Calculated properties

At the GGA-PBEsol level, inverse Heusler Mn2CoAl in F-43m, no. 216 ((001) biaxial strain, ε = +2.4%) (remark: doubtful; without LO-TO splitting) shows a highest zone-center phonon of 370 cm⁻¹.

At the r²SCAN level, Sr2HfTiO6 in P4/mmm, no. 123 (uniaxial strain ∥ [100]: -1%) shows an electron effective mass of 0.71 electron masses.

At the GGA-PBEsol level, ScPtSn2 in P4/mmm, no. 123 (with the lattice vectors of LuPtSn2) shows a mean distance to the nearest neighbour of 3.059 Å and a mean distance from the Sc site to its 12 nearest neighbours of 3.075 Å.

At the r²SCAN level, Ag3CuAu2Sn2 in Amm2, no. 38 (remark: doubtful: it includes the strain energy of another functional's geometry) shows a formation energy of 0.03 eV per atom.

At the GGA-PBEsol level, Ba2ZrTiO6 in P4mm, no. 99 (P = 6 GPa) shows a calculated smallest direct gap of 2.501 eV.

According to GGA-PBE, HfZr3O8 in I-42m (+1% uniaxial strain along [001]) (remark: doubtful) has a hole mass (harmonic mean over directions) of 1.305 m_e.

At the MACE-MPA-0 (machine-learned potential) level, Ru2Rh3CoAl6 in Pmmm, no. 47 shows a shear modulus (Hill average) of 124.5 GPa, a Young's modulus (Hill average) of 309.1 GPa, a Poisson's ratio (Hill average) of 0.241, a longitudinal speed of sound in a polycrystal of 6.912 km/s, a transverse speed of sound in a polycrystal of 4.035 km/s and an elastic Debye temperature of 563.2 K.

According to B3LYP, TiO2 in P6222, no. 180 ((10-10) biaxial strain, ε = -2%) has a calculated smallest direct gap of 5.301 eV. Measurements on unstrained TiO2 (anatase, I41/amd) find a smallest direct gap of 3.5 eV.

At the WC level, Zr2SiN4 in I-42d, no. 122 (remark: doubtful: it includes the strain energy of another functional's geometry) shows a formation energy of -1.64 eV per atom.

At the MEAM (force field) level, MnFeCo2Ni4 in Pmm2, no. 25 shows a lowest optical phonon at the zone centre (negative if imaginary) of 139.7 cm⁻¹.

At the HSE06@PBE level, Pb2InNbO6 in P4/mmm, no. 123 shows a calculated band gap of 2.92 eV.

At the rev-vdW-DF2 level, MoWO4 in P-6m2, no. 187 shows a hole mass (harmonic mean over directions) of 0.500 m_e.

At the GGA-PBE level, YFeO3 in R3c, no. 161 shows a magnetic moment of 0.00 μB per atom.

At the GGA-PBE level, Fe2PtNi in Pmmm, no. 47 (remark: doubtful: it includes the strain energy of another functional's geometry) shows a formation energy of -0.12 eV per atom.

According to PET-MAD-S 1.6+D3(BJ) (machine-learned potential), spinel MgGa2O4 ((001) biaxial strain, ε = +1.5%) has an energy relative to the unstrained cell of 2.661 meV/atom and a mean in-plane stress, positive in tension of 2.728 GPa.

According to SevenNet-0 (machine-learned potential), La4CuAlO8 in C2/m, no. 12 has a volume of 13.9 Å³ per atom.